Calculated properties

When the reaction Ru(acac)2(CO)2* → Ru(CH3C(O)CHC(CH2)O)(acac)(CO)2* + H* on Ru(0001) precovered with 5.0 H per nm² (1.59 nm² cell, acac: acetylacetonate) is calculated with harmonic transition-state theory on r2SCAN+rVV10//rev-vdW-DF2 (remark: the same calculation in rev-vdW-DF2 missed its lab check on clean surfaces' barriers; the search may have missed a lower arrangement of the layer; may be too fast, as any rise to the separated fragments isn't counted), the log10 kf(200 °C) in s⁻¹ is 13.0, the log10 kf(300 °C) in s⁻¹ is 13.1 and the log10 kf(400 °C) in s⁻¹ is 13.1.
We ran harmonic transition-state theory on r2SCAN+rVV10//rev-vdW-DF2 on C₂H₅ dissociation into CH₃ and CH₂ on the Si-terminated (011) surface of MnP-type RhSi (lattice axes b < a < c) (remark: the same calculation in rev-vdW-DF2 missed its lab check on barriers) and found that its log10 kf(200 °C) in s⁻¹ is -11.3, its log10 kf(300 °C) in s⁻¹ is -7.1, its log10 kf(400 °C) in s⁻¹ is -4.1 and its log10 of the site-normalized backward rate constant in s⁻¹ at unit coverages, 300 °C is -5.7.
When the reaction SiHCl3* → SiHCl2* + Cl* on Ni(111) is calculated with harmonic transition-state theory on optB88-vdW//rev-vdW-DF2 (remark: the same calculation in rev-vdW-DF2 missed its lab check on barriers; it probably has a faster way to split; the saddle is mainly another motion than the bond's breaking), the log10 kf(200 °C) in s⁻¹ is 8.6, the log10 kf(300 °C) in s⁻¹ is 9.3, the log10 kf(400 °C) in s⁻¹ is 9.7, the log10 of the site-normalized backward rate constant in s⁻¹ at unit coverages, 300 °C is -1.8 and the log10 of the reaction probability per incident gas molecule at 300 °C is -2.1.
We ran harmonic transition-state theory on rev-vdW-DF2 on the reaction Mo((CH3)3CN)2(N(CH3)2)2* + H* → Mo((CH3)3CN)2(N(CH3)2)* + HN(CH3)2* on Mo(110) (remark: this method missed its lab check on barriers; only an estimate, as no saddle converged) and found that its base-10 logarithm of the per-site forward rate constant in s⁻¹ at 200 °C and unit coverages is -4.2, its base-10 logarithm of the per-site forward rate constant in s⁻¹ at 300 °C and unit coverages is -1.1, its base-10 logarithm of the per-site forward rate constant in s⁻¹ at 400 °C and unit coverages is 1.1 and its log10 of the site-normalized backward rate constant in s⁻¹ at unit coverages, 300 °C is -3.8.
When CH₃C(N)NC(CH₂)O* + O* → CH₃C(N)NC(CH)O* + OH* on Cu(111) is calculated with harmonic transition-state theory on r2SCAN+rVV10//rev-vdW-DF2 (remark: the same calculation in rev-vdW-DF2 missed its lab check on barriers), the base-10 logarithm of the per-site forward rate constant in s⁻¹ at 200 °C and unit coverages is 0.7, the base-10 logarithm of the per-site forward rate constant in s⁻¹ at 300 °C and unit coverages is 2.9, the base-10 logarithm of the per-site forward rate constant in s⁻¹ at 400 °C and unit coverages is 4.4 and the log10 of the site-normalized backward rate constant in s⁻¹ at unit coverages, 300 °C is 3.8.
When H₂O* → OH* + H* on O-precovered, Si-terminated tetragonal MoSi₂(112) (7.3 O/nm²) (in-plane cell area 1.24 nm²) is calculated with harmonic transition-state theory on optB88-vdW//rev-vdW-DF2 (remark: the same calculation in rev-vdW-DF2 missed its lab check on clean surfaces' barriers; the surface itself rearranges; the layer rearranges into a lower form than its reference; the layer has a lower arrangement that the search missed; the barrier may be too high, as the path starts above the reactants' lowest state; counts from the reactant's rearranged layer; the top may be too high, as its layer is in a higher form than the reactant's; may include a further rebuilding of the surface), the log10 kf(200 °C) in s⁻¹ is 6.8, the log10 kf(300 °C) in s⁻¹ is 7.9, the log10 kf(400 °C) in s⁻¹ is 8.8 and the log10 of the site-normalized backward rate constant in s⁻¹ at unit coverages, 300 °C is -3.6.
When the surface reaction CCO_ads → CO_ads + C_ads over Pt(111) is calculated with harmonic transition-state theory on r2SCAN+rVV10//rev-vdW-DF2 (remark: the same calculation in rev-vdW-DF2 missed its lab check on barriers), the log10 kf(200 °C) in s⁻¹ is 5.3, the log10 kf(300 °C) in s⁻¹ is 6.6, the log10 kf(400 °C) in s⁻¹ is 7.6 and the log10 of the site-normalized backward rate constant in s⁻¹ at unit coverages, 300 °C is -0.6.
When CH₃CH₂CH₃(a) → CH₃CH₂CH₂(a) + H(a) on CoAl(110)-Al/Co is calculated with harmonic transition-state theory on r2SCAN+rVV10//rev-vdW-DF2 (remark: the same calculation in rev-vdW-DF2 missed its lab check on barriers; the slab's lower magnetic state isn't used), the log10 kf(200 °C) in s⁻¹ is 7.1, the log10 kf(300 °C) in s⁻¹ is 7.9, the log10 kf(400 °C) in s⁻¹ is 8.5, the log10 of the site-normalized backward rate constant in s⁻¹ at unit coverages, 300 °C is 4.0 and the log10 of the reaction probability per incident gas molecule at 300 °C is -3.8.
We ran harmonic transition-state theory on r2SCAN+rVV10//rev-vdW-DF2 on the reaction TiH(NH2)Cl* → Ti(NH2)Cl* + H* on N/Ti-terminated TiN(100) (remark: the same calculation in rev-vdW-DF2 missed its lab check on barriers) and found that its log10 kf(200 °C) in s⁻¹ is 0.7, its log10 kf(300 °C) in s⁻¹ is 2.9, its log10 kf(400 °C) in s⁻¹ is 4.5 and its log10 of the site-normalized backward rate constant in s⁻¹ at unit coverages, 300 °C is 9.4.
When scission of surface-bound CCCCC into surface-bound CCC and C2 on Ir(111) is calculated with harmonic transition-state theory on r2SCAN+rVV10//rev-vdW-DF2 (remark: the same calculation in rev-vdW-DF2 missed its lab check on barriers), the log10 kf(200 °C) in s⁻¹ is -3.5, the log10 kf(300 °C) in s⁻¹ is -0.7, the log10 kf(400 °C) in s⁻¹ is 1.3 and the log10 of the site-normalized backward rate constant in s⁻¹ at unit coverages, 300 °C is 0.4.
We ran harmonic transition-state theory on RPBE//rev-vdW-DF2 on *BBB → *B2 + *B on t-WSi₂(112) (tetragonal phase, Si-terminated) (remark: the surface itself rearranges; a lower path, on which other bonds change too, may exist; only an estimate, as no saddle converged) and found that its log10 kf(200 °C) in s⁻¹ is 0.4, its log10 kf(300 °C) in s⁻¹ is 2.5 and its log10 kf(400 °C) in s⁻¹ is 4.1.
When the reaction Sc(N(CH3)2)3* + H* → Sc(N(CH3)2)2* + HN(CH3)2* on Al/Sc-terminated Al3Sc(111) is calculated with harmonic transition-state theory on optB88-vdW//rev-vdW-DF2 (remark: the same calculation in rev-vdW-DF2 missed its lab check on barriers; the saddle is only one stage's, and another may be higher; DFT didn't follow the whole path), the base-10 logarithm of the per-site forward rate constant in s⁻¹ at 200 °C and unit coverages is 2.2, the base-10 logarithm of the per-site forward rate constant in s⁻¹ at 300 °C and unit coverages is 4.3, the base-10 logarithm of the per-site forward rate constant in s⁻¹ at 400 °C and unit coverages is 5.7 and the log10 of the site-normalized backward rate constant in s⁻¹ at unit coverages, 300 °C is 8.5.